DFT (PBEsol) predicts that In2CuO4 [P4/ncc] (remark: not the ground state) has a density of states within about 0.4 eV of the Fermi energy of 0.156 states/eV per atom, a spin polarization near the Fermi level of 50.28 % and a maximum site-projected spin moment of 0.534 μB. TM predicts that Pt2ZnNb [P4/mmm] has a density of states within about 0.4 eV of the Fermi energy of 0.866 states/eV per atom and an enthalpy of mixing ΔH_mix from the P4/mmm end members NbPt and ZnPt of 259.2 meV per atom. mBEEF gives Zr3P4 [I-43d] a density of states within about 0.4 eV of the Fermi energy of 0.177 states/eV per atom. DFT (PBEsol) predicts that TiRuHf2O8 [Cmmm] has a density of states within about 0.4 eV of the Fermi energy of 0.286 states/eV per atom, a spin polarization near the Fermi level of -91.78 % and a maximum site-projected spin moment of 1.421 μB. rMS-RPBEl gives Fe2Sb2O7 [C2/m] (lattice parameters set to Fe2As2O7 values) a density of states within about 0.4 eV of the Fermi energy of 0.248 states/eV per atom, a spin polarization near the Fermi level of -82.99 % and a maximum site-projected spin moment of 3.686 μB. WC gives CrMo3Zr2 [R-3m] a density of states within about 0.4 eV of the Fermi energy of 0.707 states/eV per atom. r2SCAN meta-GGA gives In2AgNiCu [Cm] a density of states within about 0.4 eV of the Fermi energy of 0.419 states/eV per atom. r2SCAN meta-GGA gives Ga2AlIn3P6 [C2/m] a density of states within about 0.4 eV of the Fermi energy of 0.456 states/eV per atom, a Voigt–Reuss–Hill shear modulus of 36.31 GPa, a Young's modulus (Voigt–Reuss–Hill average) of 96.21 GPa, a highest Gamma-point phonon wavenumber of the calculated cell of 275.5 cm-1, a ν_VRH of 0.325 and a longitudinal wave speed cL in a polycrystal of 5.198 km s⁻¹. BEEF-vdW predicts that Ta3Nb5Mo4 [I4/mmm] has a density of states within about 0.4 eV of the Fermi energy of 0.996 states/eV per atom and an enthalpy of mixing ΔH_mix from the P4/mmm end members Ta2Mo and Nb2Mo of 2.386 meV per atom. DFT (PBEsol) predicts that Ga4Mo2Ti5Hf [C2/m] has a density of states within about 0.4 eV of the Fermi energy of 0.587 states/eV per atom, a Voigt–Reuss–Hill shear modulus of 63.25 GPa, a Young's modulus (Voigt–Reuss–Hill average) of 166.0 GPa, a highest Gamma-point phonon wavenumber of the calculated cell of 303.5 cm-1, an enthalpy of mixing ΔH_mix from the Cmmm end members Ti3MoGa2 and Hf3MoGa2 of 31.29 meV per atom and a ν_VRH of 0.312. BEEF-vdW gives WTa5 [P2/m] a density of states within about 0.4 eV of the Fermi energy of 1.176 states/eV per atom. r2SCAN meta-GGA gives Al2Mn2LaC [P4/mmm] (remark: doubtful: the run may have ended in a false, metastable or unconverged electronic or spin state) a density of states within about 0.4 eV of the Fermi energy of 0.505 states/eV per atom, a spin polarization near the Fermi level of -3.83 % and a maximum site-projected spin moment of 1.590 μB. LDA (VWN) predicts that Ga2AlPd3O6 [C2/m] has a density of states within about 0.4 eV of the Fermi energy of 0.184 states/eV per atom. DFT-LDA gives B7P2N3Sb2 [R3m] a density of states within about 0.4 eV of the Fermi energy of 0.143 states/eV per atom. DFT (PBEsol) gives IrCoTa10 [C2/m] (remark: doubtful: it relaxed to a cell whose proportions differ from the given one's by over 8%) a density of states within about 0.4 eV of the Fermi energy of 0.747 states/eV per atom, a spin polarization near the Fermi level of 2.83 %, a highest Gamma-point phonon wavenumber of the calculated cell of 199.7 cm-1, a maximum site-projected spin moment of 0.669 μB and an enthalpy of mixing ΔH_mix from the Cmmm end members Ta5Ir and Ta5Co of 3.992 meV per atom. BEEF-vdW gives Hf3TiSe5Te3 [P3m1] a density of states within about 0.4 eV of the Fermi energy of 0.309 states/eV per atom. r2SCAN meta-GGA gives Ga3Y6Mg2Si [I4mm] ((001) biaxial strain, ε = -2.4%) a density of states within about 0.4 eV of the Fermi energy of 0.591 states/eV per atom, an E(ε) − E(0) of 6.178 meV per atom and a mean biaxial stress (tension positive) of -1.490 GPa. revTPSS predicts that Hf4SbAs3Bi4 [I4mm] (remark: doubtful) has a density of states within about 0.4 eV of the Fermi energy of 0.233 states/eV per atom. HSE06 hybrid DFT predicts that zirconium(IV) telluride [Fd-3m] (lattice parameters set to TiTe2 values) has a density of states within about 0.4 eV of the Fermi energy of 0.172 states/eV per atom. r2SCAN meta-GGA gives Hf3Al4B2 [R32] a density of states within about 0.4 eV of the Fermi energy of 0.139 states/eV per atom and a highest Gamma-point phonon wavenumber of the calculated cell of 618.6 cm-1. rev-vdW-DF2 gives ordered Ta1.5Nb1.5S2 [Amm2] (remark: doubtful) a density of states within about 0.4 eV of the Fermi energy of 0.495 states/eV per atom. rSCAN gives AgLiCu2Y4C2 [I4/mmm] a density of states within about 0.4 eV of the Fermi energy of 0.680 states/eV per atom. BLYP predicts that NbTiC [Cm] has a density of states within about 0.4 eV of the Fermi energy of 0.767 states/eV per atom. DFT-LDA gives SnCa8GeP2 [I4/mmm] a density of states within about 0.4 eV of the Fermi energy of 0.395 states/eV per atom.